First-principles data

We ran hybrid DFT (HSE06) on CsNdTa2O7 (P4/mmm) (remark: 4f levels left out) and found that its computed band gap is 3.65 eV. Experiment gives CsNdTa2O7 (phase not stated) a band gap of 4.4 eV (powder).

We ran DFT (r2SCAN) on Au3Cu4Zn (Immm, No. 71) and found that its mean Bader basin volume (Cu) is 11.4 Å³, its mean Bader basin volume (Au) is 18.6 Å³ and its mean Bader basin volume (Zn) is 11.1 Å³.

We ran r2SCAN+rVV10 on Ge3SeTe2 (P-3m1, No. 164) and found that its field gradient Vzz (Te) is 2.59 ×10²¹ V/m², its field gradient's asymmetry (Te) is 0.00, its field gradient Vzz (Se) is -5.50 ×10²¹ V/m² and its field gradient's asymmetry (Se) is 0.00.

We ran DFT (r2SCAN) on AsMnV (Pnma, No. 62) and found that its plasma frequency is 1.03 eV, its rms Fermi velocity is 1.41 ×10⁵ m/s, its resistivity times mean free path is 78.9 ×10⁻¹⁶ Ω m², its lowest plasma frequency is 0.94 eV, its highest plasma frequency is 1.19 eV and its resistivity times mean free path along best axis is 67.4 ×10⁻¹⁶ Ω m².

We ran DFT (r2SCAN) on La3Ni2Rh7 (R-3m, No. 166) and found that its interband ε2 (0.5 eV) is 84, its interband ε2 (0.75 eV) is 67, its interband ε2 (1 eV) is 52, its interband ε2 (1.25 eV) is 50, its interband ε2 (1.5 eV) is 44 and its interband ε2 (2 eV) is 25.

We ran DFT (r2SCAN) on As4Pt3ScSr2 (P-4m2, No. 115) and found that its volume is 20.8 Å³ per atom.

When Cs2P3 (Fddd) is calculated with r2SCAN+rVV10, the electrons per atom (filled shells, Cs 5p) is 6.0, the band centre from the valence band top (filled shells, Cs 5p) is -9.23 eV, the electrons per atom (filled shells, P 3p) is 3.8 and the band centre from the valence band top (filled shells, P 3p) is -3.14 eV.

When Br6MnScTl (P-31c, No. 163) is calculated with r2SCAN+U+rVV10, the electrons per atom (filled shells, Br 4p) is 5.5 and the band centre from the valence band top (filled shells, Br 4p) is -2.10 eV.

We ran DFT (r2SCAN) on dilead oxide carbonate (P2_12_12_1, No. 19) and found that its electron density of states mass is 4.0 m_e, its effective density of conduction states at 300 K is 2e+20 per cm³, its distance to the next conduction band is 0.00 eV, its hole mass is 3.9 m_e, its hole density of states mass is 3.6 m_e and its effective density of valence states at 300 K is 1.7e+20 per cm³.

We ran DFT (r2SCAN) on FeLaN3 (P-1, No. 2) and found that its elastic constant (C44) is 45.1 GPa, its elastic constant (C55) is 69.0 GPa, its elastic constant (C66) is 27.8 GPa, its elastic constant (C14) is -3.7 GPa, its elastic constant (C15) is -47.6 GPa and its elastic constant (C16) is -14.4 GPa.

We ran DFT (r2SCAN) on Co2CrFe (P4/mmm, No. 123) and found that its field gradient Vzz (Cr) is -0.47 ×10²¹ V/m², its field gradient's asymmetry (Cr) is 0.00, its quadrupole coupling size (Cr) is 1.69 MHz, its highest NQR line (Cr) is 0.847 MHz, its field gradient Vzz (Fe) is -1.81 ×10²¹ V/m² and its field gradient's asymmetry (Fe) is 0.00.

We ran DFT (r2SCAN) on AlZr5 (Cmmm, No. 65) and found that its mean Bader basin volume (Zr) is 21.3 Å³ and its mean Bader basin volume (Al) is 24.7 Å³.